Calculated properties

- hexagonal MoSe$_{6}$W$_{2}$ [P$\bar{6}$m2, #187]: HSE06+D3 lattice constant a 3.265 angstrom, lattice constant c 20.27 angstrom, density ρ 8.321 g/cm^3, mean nearest-neighbor separation 2.512 angstrom, min. W–1NN distance 2.514 angstrom, longest center-to-vertex distance in the W coordination polyhedron 2.514 angstrom
- rhombohedral NbPtS$_{6}$Sn [R3, #146]: r²SCAN+rVV10 lattice constant a 6.253 angstrom, lattice constant c 17.13 angstrom, density ρ 5.145 g/cm^3, mean nearest-neighbor separation 2.418 angstrom
- Pb3Cu2Zn2P4 [P-3m1]: PBEsol average DOS within approximately ±0.4 eV of the Fermi level 0.220 states/eV per atom
- Pb3Hg2Se2Te3 [R3m]: PET-OMat-S (machine-learned potential) ΔH$_{f}$ -0.27 eV/atom
- GdVO4 [I41/amd], +1.5% uniaxial strain along [110], other dimensions held: PBEsol average electron effective mass 1.04 m₀
- monoclinic B$_{2}$In$_{3}$P$_{2}$Sb$_{3}$ [C2/m, #12]: PBEsol+D3 (remark: doubtful) average DOS within approximately ±0.2 eV of the Fermi level 0.439 states/eV per atom
- monoclinic As$_{2}$BiNi$_{2}$Sb [P2$_{1}$, #4]: PET-OMat-S (machine-learned potential) volume 19.0 Å^3/atom
- orthorhombic RuSiTi [Pnma, #62], -1.5% biaxial strain in the (001) plane: r²SCAN average DOS within approximately ±0.4 eV of the Fermi level 0.457 states/eV per atom, elastic strain energy 3.036 meV per atom, half-trace of the in-plane stress tensor (compression negative) -2.302 GPa
- tetragonal Ag$_{8}$Ni [I4/mmm, #139]: PBEsol (remark: doubtful: the k-mesh, or the interpolation on it, may be too coarse) average DOS within approximately ±0.2 eV of the Fermi level 0.333 states/eV per atom
- monoclinic CoFe$_{5}$ [P2/m, #10]: rMS-RPBEl average DOS within approximately ±0.2 eV of the Fermi level 0.655 states/eV per atom, near-E$_{F}$ spin polarization 25.84 %, largest atomic spin magnetic moment 2.476 μ_B
- orthorhombic Ge$_{3}$NiPt$_{5}$ [Amm2, #38], at 6 GPa: PBEsol+DMFT maximum PM-phase persistent d-shell moment 0.039 μ_B, largest unscreened (instantaneous) d-shell local moment 0.956 μ_B, quasiparticle mass renormalization 1.073
- monoclinic CaGe$_{2}$O$_{5}$: r²SCAN min. Ca–1NN distance 2.295 angstrom, longest center-to-vertex distance in the Ca coordination polyhedron 2.510 angstrom
- Cs2O [R-3m]: SCAN (remark: doubtful: it includes the strain energy of another functional's geometry) ΔH$_{f}$ -1.16 eV/atom; vs expt.: Cs2O (hexagonal, R-3m): formation enthalpy = -346 kJ/mol, or -1.195 eV/atom (298 K)
- hexagonal CoMn$_{5}$ [P$\bar{6}$2m, #189], +4.5% shear strain between [0001] and [11-20]: r²SCAN-L reflectance R at λ = 589 nm 73.13 %, optical constant n at 589 nm 4.744, k (589 nm) 6.133, optical constant n at 193 nm 1.002, k (193 nm) 1.986
- rhombohedral BiCa$_{2}$O$_{6}$Os [R$\bar{3}$, #148], -2% biaxial strain in the (0001) plane: SevenNet-0 (machine-learned potential) volume 13.9 Å^3/atom
- orthorhombic tungsten mononitride (WN) [Pnma, #62]: MS0 average DOS within approximately ±0.4 eV of the Fermi level 0.385 states/eV per atom